Computed values

## BaCoGe [P4/nmm]
PET-OMat-S (machine-learned potential) results
C11: 59.02 GPa
C12: -6.74 GPa
C13: -2.51 GPa
C33: -1.33 GPa
C44: -0.33 GPa

## Cu3CaYS4 [P-43m]
PET-OMAD-S (machine-learned potential) results
C11: 98.65 GPa
C12: 54.19 GPa
C44: -2.33 GPa
frequency of the highest optical mode at Γ in the computed cell: 444.7 cm⁻¹

## bismuth antimonate [I41/a]
HSEsol+SOC results
remark: doubtful: the cell is unstable against strain in DFT
C11: 211.0 GPa
C12: 162.0 GPa
C13: 86.04 GPa
C33: 181.5 GPa
C44: 29.71 GPa

## Zr4NiAg [P4/mcc]
PET-OMat-S (machine-learned potential) results
C11: 121.9 GPa
C12: 102.6 GPa
C13: 83.19 GPa
C33: 144.3 GPa
C44: 24.07 GPa

## Mg3AuAg2 [P4/mmm]
EAM (force field) results
C11: 71.27 GPa
C12: 87.41 GPa
C13: 76.92 GPa
C33: 86.71 GPa
C44: 47.90 GPa

## LaAuZnAs2 [P3m1]
MACE-MPA-0 (machine-learned potential) results
remark: doubtful: the cell is unstable against strain in DFT
C11: 106.3 GPa
C12: 31.06 GPa
C13: 18.00 GPa
C33: 71.66 GPa
C44: -17.09 GPa

## AgCuAl3 [P-3m1]
SevenNet-l3i5 (machine-learned potential) results
C11: 111.8 GPa
C12: 83.32 GPa
C13: 62.83 GPa
C33: 78.74 GPa
C44: 22.00 GPa

## ZrAu2Ga [Fm-3m]
SevenNet-0 (machine-learned potential) results
C11: 118.2 GPa
C12: 131.5 GPa
C44: -31.03 GPa

## Y2GeMoO8 [I-4]
MACE-MPA-0 (machine-learned potential) results
remark: doubtful: the cell is unstable against strain in DFT
C11: 241.7 GPa
C12: 137.6 GPa
C13: 91.00 GPa
C33: 214.4 GPa
C44: 37.70 GPa

## Ti6Sn2O [Fm-3m]
GGA-PBEsol results
remark: doubtful: the cell is unstable against strain in DFT
C11: 111.3 GPa
C12: 158.1 GPa
C44: 65.75 GPa

## Cs2OsO4 [I-42m]
MACE-MPA-0 (machine-learned potential) results
C11: 46.67 GPa
C12: 14.48 GPa
C13: 12.24 GPa
C33: 25.05 GPa
C44: -0.06 GPa
frequency of the highest optical mode at Γ in the computed cell: 854.8 cm⁻¹

## Ba3P2O2Se6 [P-3m1]
MACE-MPA-0 (machine-learned potential) results
C11: 28.41 GPa
C12: 27.96 GPa
C13: 22.66 GPa
C33: 72.22 GPa
C44: 11.89 GPa

## VCoPtPd [I-4m2]
SevenNet-l3i5 (machine-learned potential) results
C11: 196.4 GPa
C12: 221.2 GPa
C13: 162.4 GPa
C33: 256.9 GPa
C44: 71.57 GPa

## TiPt2Cu [P4/mmm]
EAM (force field) results
C11: 161.0 GPa
C12: 184.1 GPa
C13: 159.3 GPa
C33: 241.8 GPa
C44: 62.30 GPa

## rubidium copper trichloride [I4/mmm]
GGA-PBEsol results
C11: 51.71 GPa
C12: 18.86 GPa
C13: 6.96 GPa
C33: 26.86 GPa
C44: 12.93 GPa

## rubidium manganese tribromide [P63/mmc]
SevenNet-l3i5 (machine-learned potential) results
remark: not the ground state
C11: 21.06 GPa
C12: 9.27 GPa
C13: 5.44 GPa
C33: 31.81 GPa
C44: -1.96 GPa